Computed values

DFT-r2SCAN run on NbSI2, 2D form finished: conduction band minimum below the vacuum level = 4.75 eV
AM05 run on InSe, 2D form, +1% biaxial strain in its plane finished: conduction band minimum below the vacuum level = 4.46 eV
HSE03 run on Bi2ScSbTe6, 2D form (remark: doubtful) finished: conduction band minimum below the vacuum level = 4.00 eV
DFT-r2SCAN run on Ti2S3Se, sheet, +1% uniaxial strain along a shortest lattice vector finished: conduction band minimum below the vacuum level = 5.84 eV
DFT-PBE run on Bi2InSbTe6, 2D form, +1% biaxial strain in its plane (remark: doubtful) finished: conduction band minimum below the vacuum level = 4.57 eV
DFT-PBEsol run on BiAsSe2Te, 2D form (remark: doubtful) finished: conduction band minimum below the vacuum level = 4.95 eV
WC run on GeBi2Te4, 2D form finished: conduction band minimum below the vacuum level = 4.25 eV
PBE+D2 run on MnTiCl6, 2D form, -1.2% biaxial strain in its plane finished: conduction band minimum below the vacuum level = 5.55 eV
DFT-PBE run on SnGeSe2, 2D form, +2% uniaxial strain along a shortest lattice vector, other dimensions held (remark: doubtful: the k-points may have missed a band edge, or a crossing of bands) finished: conduction band minimum below the vacuum level = 3.65 eV
PBEsol+D3(BJ) run on In3Al2GaSe6, sheet, +1.5% biaxial strain in its plane (remark: doubtful) finished: conduction band minimum below the vacuum level = 4.32 eV
PBE+D3 run on BiSbTe3, 2D form finished: conduction band minimum below the vacuum level = 3.69 eV
DFT (LDA) run on PtAsF, 2D form, +1.5% uniaxial strain in its plane, at right angles to a shortest lattice vector (remark: doubtful) finished: conduction band minimum below the vacuum level = 4.49 eV
DFT-r2SCAN run on SnPtSe4, sheet, +3% biaxial strain in its plane finished: conduction band minimum below the vacuum level = 4.81 eV
DFT-PBE run on HfPtSe2Te2, 2D form (remark: doubtful) finished: conduction band minimum below the vacuum level = 4.95 eV
rVV10 run on ZnO, 2D form finished: conduction band minimum below the vacuum level = 3.87 eV
BLYP run on YSb3Te6, sheet (remark: doubtful) finished: conduction band minimum below the vacuum level = 3.99 eV